Formula  Symmetry  System  Functional  Remark  Result
HfSHBr  -  sheet  HSE  -  calculated maximum gap around the Fermi energy 3.313 eV; calculated energy gap between occupied and unoccupied states 3.313 eV
Sr$_{2}$MgSb$_{2}$  Cmc2$_{1}$  (110) face, thickness t = 9.2 Å  LDA  -  EA 2.61 eV
ZrNb$_{2}$C$_{3}$  Immm  neutral V$_\text{Zr}$ center, 30-atom supercell, referenced to the pure elements  PET-MAD-S 1.6 (machine-learned potential)  -  E$_{f}$ 6.15 eV
SrLa5Au6  C2/m  Ag substituting for Au (next to 6 Au, 6 La and 2 Sr), 1 in 18  PET-MAD-S 1.6 (machine-learned potential)  -  substitution energy E$_{sub}$ 1.11 eV
SrIrGaO$_{6}$  P312  (11$\bar{2}$0) face, thickness t = 5.1 Å  GGA-PBEsol  -  valence band maximum below the vacuum level 6.10 eV
SrLa$_{2}$AlO  P4/mmm  neutral V$_\text{La}$ center, 30-atom supercell, referenced to the pure elements  SevenNet-l3i5 (machine-learned potential)  -  E$_{f}$ 0.79 eV
HfNbTi3C5  I4mm  -  GGA-PBEsol  -  mean density of states in a window of roughly ±0.2 eV centred on E$_{F}$ 0.231 states/eV per atom; G$_{VRH}$ 197.9 GPa; aggregate Young's modulus Y (VRH) 477.4 GPa; elastic stiffness coefficient c$_{11}$ 529.8 GPa; elastic stiffness coefficient c$_{12}$ 163.2 GPa; elastic stiffness coefficient c$_{13}$ 118.5 GPa
Y4Se3S  Pm-3m  neutral Se vacancy, 32-atom cell, from the pure elements  vdW-DF-cx  doubtful: it includes the strain energy of another functional's geometry  E$_{f}$ 4.05 eV
Fe2GeO5  Cmcm  (001) surface, 14.2 Å film  HSE12s  doubtful: it includes the strain energy of another functional's geometry  surface energy σ 1.99 J/m²
MgHg$_{2}$S$_{3}$  Cmc2$_{1}$  (100) face, thickness t = 6.1 Å  GGA-PBEsol  -  calculated direct band gap 2.168 eV
Na$_{2}$H$_{6}$PtO$_{6}$  P$\bar{3}$  isolated sheet, 1L  HSE06+D3  -  calculated energy gap 5.06 eV
ZrSb  Cmcm  neutral V$_\text{Zr}$ center (10-fold site), 36-atom cell, Sb-rich growth conditions  PET-OMat-S (machine-learned potential)  -  E$_{f}$ 1.36 eV
Fe$_{7}$CoB$_{4}$  Amm2  neutral Co$_\text{Fe}$ center (site 5 of 5), 36-atom supercell, referenced to the pure elements  AM05  doubtful: it includes the strain energy of another functional's geometry  E$_{f}$ 0.15 eV
ScAgTe$_{2}$  R3m  -  r²SCAN  -  a 4.261 angstrom; cell length c 22.34 angstrom
CuInGa$_{3}$  P2$_{1}$/m  -  r²SCAN  -  mean density of states in a window of roughly ±0.2 eV centred on E$_{F}$ 0.312 states/eV per atom
HgC$_{4}$N$_{2}$H$_{4}$Br$_{2}$  C2/m  (100) face, thickness t = 6.0 Å  GGA-PBEsol  -  calculated direct band gap 1.925 eV